First-principles data

Task: estimate the DFT-PBEsol result for BaThSb₂Se₂ (No. 6).
Answer: calculated density 7.43 g/cm^3 and density of states at the Fermi energy 0.04 per eV per atom

Task: estimate the r²SCAN+rVV10 result for Ca₃PbTi₄O₁₂ (No. 6).
Answer: calculated density 5.18 g/cm^3, energy relative to the most stable decomposition products 17 meV atom⁻¹ and E_coh 6.45 eV atom⁻¹

Q: What does DFT (r2SCAN) give for ThBiSb (No. 139)?
A: The calculated density is 9.97 g/cm^3, the energy relative to the most stable decomposition products is 16 meV atom⁻¹, the E_coh is 4.40 eV atom⁻¹ and the density of states at the Fermi energy is 0.30 per eV per atom.

Q: What does DFT-PBEsol give for LiPt₂Hg (No. 123)?
A: The calculated density is 16.18 g/cm^3 and the density of states at the Fermi energy is 0.47 per eV per atom.

Q: What does optB86b-vdW give for NaNbBr2Cl6 (P-1)?
A: The calculated density is 2.84 g/cm^3 and the energy relative to the most stable decomposition products is 47 meV atom⁻¹.

Task: estimate the DFT (r2SCAN) result for EuAg₄Sb₂ (No. 166).
Answer: calculated density 8.62 g/cm^3, energy relative to the most stable decomposition products 4 meV atom⁻¹, E_coh 3.05 eV atom⁻¹ and density of states at the Fermi energy 0.24 per eV per atom

Q: What does DFT (r2SCAN) give for TlMo₃Se₃ (No. 176)?
A: The calculated density is 7.45 g/cm^3 and the E_coh is 4.38 eV atom⁻¹.

Task: estimate the r²SCAN+rVV10 result for alpha-MnSe (Fm-3m).
Answer: calculated density 5.66 g/cm^3, energy relative to the most stable decomposition products 27 meV atom⁻¹ and E_coh 3.98 eV atom⁻¹
In experiments on it, the density is 5.456 g/cm³ (α, NaCl type, X-ray lattice constant) and the cohesive energy is 680 kJ/mol (heats of formation).

Q: What does DFT (r2SCAN) give for MgPdTe (No. 216)?
A: The calculated density is 6.67 g/cm^3, the energy relative to the most stable decomposition products is 38 meV atom⁻¹, the E_coh is 3.44 eV atom⁻¹ and the density of states at the Fermi energy is 0.03 per eV per atom.

Task: estimate the r²SCAN+rVV10 result for lithium trifluoroberyllate (No. 114) (spin polarization neglected).
Answer: calculated density 1.80 g/cm^3 and E_coh 4.99 eV atom⁻¹

Task: estimate the DFT (r2SCAN) result for Li₂NiGe₃ (No. 194).
Answer: calculated density 5.24 g/cm^3, energy relative to the most stable decomposition products 48 meV atom⁻¹, E_coh 3.48 eV atom⁻¹ and density of states at the Fermi energy 0.19 per eV per atom

Q: What does DFT (r2SCAN) give for Li₂Zn₃Al (No. 194)?
A: The calculated density is 4.15 g/cm^3, the energy relative to the most stable decomposition products is 12 meV atom⁻¹, the E_coh is 2.04 eV atom⁻¹ and the density of states at the Fermi energy is 0.30 per eV per atom.